- T-phase (P42/nmc) ZrO2 (101) film with 6 layers of metal ions and vacuum on both sides, indexed on a 3.6 × 3.6 × 5.2 Å cell, bare, doped with 1 N for O and 1 F for O per 45 Å² cell, dopants in the outermost cation layer: r2SCAN+rVV10 (remark: not checked against measurements) E_sol(N), HF and NH3 consumed, H2O released 0.987 eV per N, doping-induced shift of the dopant-side vacuum level relative to the far-side vacuum level -0.25 eV
- H/Al(111) at a coverage of 7.3 atoms/nm², recoil ejection of AlH from the surface, kick along the outward normal to the group AlH as a whole, which has 2 Al-Al and 3 Al-H bonds to the surface and whose Al lies 1.58 Å below the highest atom, 0.83 nm² cell at 0 K: r2SCAN mean Al-Al anchoring bond length, pre-kick 3.02 Å, ⟨d(Al-H)⟩ to the surface before the kick 1.66 Å, r(Al–H) within the group, before the kick 1.58 Å, summed Bader atomic charges of the moiety before the momentum kick 1.48 e, Bader charge on the kicked Al atom before the kick 2.17 e, mean partial charge from Bader analysis on the aluminum attached to it before momentum transfer 0.62 e
- MgO, Sb-for-Mg substitution, charge -1, no free-carrier scattering, 1e20 defects/cm³: HSE06 (partly with r2SCAN force constants) + T-matrix and Boltzmann transport (remark: the same calculation in r2SCAN missed its lab check on dopants that give free carriers; the defect's scattering is probably a little low; may not be converged in the phonon mesh) reduction in lattice thermal conductivity at room temperature 58 %, 300 K thermal resistivity rise due to defects 25 m K/kW
- amorphous indium gallium zinc oxide with an atomic ratio of In:Ga:Zn = 10:1:1, O atom (bonded to 4 In at 2.10 to 2.28 Å), defect-free, quenched sample 6: LAK on r2SCAN geometries (remark: such values missed their lab check; a learned potential made the glass) ¹⁷O quadrupolar coupling constant C_Q -1.55 MHz
- Ti adatom on freestanding pristine 1H-WSe2 monolayer, biaxially stretched by 4%, at the transition state for passing through: r2SCAN+rVV10 absolute out-of-plane displacement from the sheet mid-plane 2.13 Å, net Bader charge of Ti 1.29 e, Hirshfeld spin population of Ti, N↑ − N↓ 0.43 μ_B, net spin moment 0.0 μ_B, nearest-neighbor Ti–Se distance 2.38 Å, nearest-neighbor Ti–W distance 2.44 Å
- Ni [Fm-3m], substrate-free layer, 0.69 nm thick, parallel to the (100) plane, 4 atomic layers: r2SCAN on rescaled PBEsol geometries (remark: this method missed its lab check on elements' work functions) workfunction ϕ 4.92 eV
- Ga-site-doped GaAs (F-43m) with 3.4×10²⁰ Sc atoms per cm³ (1.56% of that sublattice), periodic array of neutral dopants, at the undoped r2SCAN lattice, no spin-orbit coupling: LAK on r2SCAN geometries (remark: not checked against measurements) ratio of free-carrier concentration in the host bands to dopant concentration 0.00
- diamond (C), defect pair of substitutional S and substitutional O, charge +1, spin 1/2, about Cs symmetry, nucleus: O with 2 C at 1.39 Å, part of the defect, 2.02 Å from the atom with the most spin: r2SCAN on HSE06 geometries (remark: in a test radical the isotropic part was over 25% off the all-electron value) isotropic hyperfine interaction with the oxygen-17 nucleus -156 MHz, ¹⁷O anisotropic hfi parameter (A∥ − a)/2 -11.9 MHz
- aqueous conversion of [Pt(C2H6NO)(H2O)2]⁺ (square planar, singlet, ligand bound by 1 alcohol O and 1 amine N) to [Pt(C2H7NO)(OH)(H2O)]⁺ (square planar, singlet, ligand bound by 1 alcohol OH and 1 amine N, protonated at coordinated alcohol O), balanced by liquid water; ligand, in any protonation state: ethanolamine: r2SCAN-D4/SMD//B3LYP-D4 with no outer waters (remark: not checked against measurements) standard Gibbs energy difference (products − reactants) at 25 °C 4.3 kJ mol⁻¹
- 4H-SiC [P63mc], Be on Si's site next to Sc on Si's site, 4H polytype, charge 0, spin 1/2, on the quasi-cubic site of Si and the quasi-cubic site of Si, about C1 symmetry, nucleus: Si with 4 C at 1.85 to 1.90 Å, 4.01 Å from the atom with the most spin, mean of 2 alike: HSE06 (remark: the isotropic part lacks core polarization) weakest principal silicon-29 hyperfine coupling -11.6 MHz, ²⁹Si A-tensor principal component of second-largest magnitude -11.8 MHz, ²⁹Si A-tensor eigenvalue of greatest magnitude -16.3 MHz
- interstitial C near the interface of SiO2 on 4H-SiC(1-100), 0.9 Å into the 4H-SiC from interface 1, bonded to 3 C at charge +2, bonded to 3 C + 1 Si at charge -2: HSE06 (remark: one site in one model; shallow levels aren't counted; includes a wider rearrangement of the stack; the defect moves or rebonds away from this site) q(E_F = E_VBM), 4H-SiC 2 e, lowest-formation-energy charge state at the 4H-SiC conduction band minimum -1 e
- gaseous CuCl(PF3), name: chloro(trifluorophosphine)copper: binary-encounter-Bethe (BEB) theory on G0W0 levels//ωB97X-D3(BJ) (remark: not checked against measurements) 12 eV total electron ionisation (EI) cross-section 0.445 Å², 15 eV total electron ionisation (EI) cross-section 1.50 Å², 20 eV total electron ionisation (EI) cross-section 3.24 Å², 30 eV total electron ionisation (EI) cross-section 6.67 Å², 50 eV total electron ionisation (EI) cross-section 10.3 Å², 70 eV total electron ionisation (EI) cross-section 11.7 Å²
- α-quartz SiO2, defect pair of a Mg-for-Si substitution and a Ge-for-Si substitution, in its lowest form at each charge: DD-r2SCAN (remark: the supercell may bias an open shell's anisotropy; not checked against measurements) lowest diagonal component of the elastic dipole tensor in its principal axes, for charge state -1 and a Fermi level at the valence band edge (positive if it swells the crystal) 0.6 eV, middle eigenvalue of the elastic dipole tensor, charge state -1, E_F at the valence band maximum (positive for lattice expansion) 2.7 eV, largest eigenvalue of the defect force-dipole tensor at charge -1, with the Fermi level at the valence band edge (positive when the defect expands the lattice) 8.6 eV
- interstitial H near the interfaces of the Si(001)/SiO2/HfO2 stack, 2.8 Å into the amorphous SiO2 from interface 3, the second interface of SiO2 with HfO2, bonded to 1 O at charge +1, bonded to 1 Si at charge -1: HISS (remark: one site in one model; shallow levels aren't counted; includes a wider rearrangement of the stack; its rebonding leaves an atom further out short of a bond) stable defect charge at E_F − E_V = 0, with E_V that of Si 1 e, equilibrium charge state at E_F = E_C in Si -1 e
- Zr/o-Hf0.5Zr0.5O2/Zr stack in short circuit ((001)-oriented Pca2_1 film, (0001)-oriented metal), 8 cation planes thick, ordered alloy, hcp Zr strained to fit the film, abrupt single-domain model, polarization counted from cubic fluorite, polarized from bottom to top, with one O moved from the film's outermost layer into the electrode at the bottom interface, one per 79 Å², neutral cell, planes counted from the interface that the polarization points away from: r2SCAN+rVV10 (remark: not checked against measurements; the electrode is strained by up to 6.6%; an electrode reconstructed) Fermi-level density of states of cation layer 7 0.021 per eV per cation, Fermi-level density of states of cation layer 8 0.26 per eV per cation
- amorphous In-Ga-Zn oxide (In:Ga:Zn = 5:1:3), metal with a share of the trapped electrons at an O vacancy (charge 0): r2SCAN (remark: such values missed their lab check, which had only other elements; a learned potential made the glass; some sites may ionize in a larger cell; some sites aren't minima in HSE06) absolute value of C_Q(¹¹⁵In), averaged over 22 In-occupied sites 203 MHz, min abs(C_Q) for ¹¹⁵In over 22 sites where that atom is In 88 MHz, ¹¹⁵In C_Q magnitude (max. of 22 In sites) 373 MHz, standard deviation (1σ) of the magnitude of the ¹¹⁵In quadrupolar coupling constant C_Q over 22 In sites 73 MHz, site-averaged magnitude of C_Q for ¹¹⁵In coordinated to 4 O (9 sites) 209 MHz